crystal; space group; case; functional; result
NbNi8; I4/mmm; (100) surface, 7.5 Å film; PBEsol; "DOS near EF (about ±0.2 eV) 1.512 states/eV per atom; spin polarization near EF -54.28 %; maximum local spin moment 0.618 μB"
monoclinic NiCo₂Se₄; C2/m; (010) surface, 8.9 Å thick film; LDA; DOS near EF (about ±0.2 eV) 0.732 states/eV per atom
monoclinic ScNi₈P₂; C2/m; (001) surface, 6.7 Å thick film; vdW-DF-cx; DOS near EF (about ±0.2 eV) 0.631 states/eV per atom
tetragonal LaPdGe₂Si; I4mm; -; rev-vdW-DF2; DOS near EF (about ±0.2 eV) 0.272 states/eV per atom
tetragonal TiTa₂Mo₃; P4/mmm; (110) surface, 9.0 Å thick film; r²SCAN; DOS near EF (about ±0.2 eV) 0.985 states/eV per atom
hexagonal TaIrRh; P6₃/mmc; (10-10) surface, 11.4 Å thick film; vdW-DF2; DOS near EF (about ±0.2 eV) 0.728 states/eV per atom
tetragonal Ir₂PdSi₂; P4/mbm; (100) surface, 17.5 Å thick film; PBEsol; DOS near EF (about ±0.2 eV) 0.421 states/eV per atom
tetragonal tetratantalum hafnium pentacarbide; I4/m; (110) surface, 10.0 Å thick film; HSE06; DOS near EF (about ±0.2 eV) 0.277 states/eV per atom
tetragonal MoFePtNi; I-4m2; -; AM05; "DOS near EF (about ±0.2 eV) 1.038 states/eV per atom; average Fermi velocity 2.641 10⁵ m/s; spin polarization near EF -29.66 %; maximum local spin moment 2.119 μB"
orthorhombic Ti₂Ru; Cmcm; (010) surface, 19.8 Å thick film; r²SCAN; DOS near EF (about ±0.2 eV) 0.925 states/eV per atom
tetragonal Rh₂InSn; I4/mmm; (100) surface, 8.7 Å thick film; rev-vdW-DF2; DOS near EF (about ±0.2 eV) 0.570 states/eV per atom
monoclinic BaRhPdBi₂; P2₁/m; -; optB88-vdW; DOS near EF (about ±0.2 eV) 0.604 states/eV per atom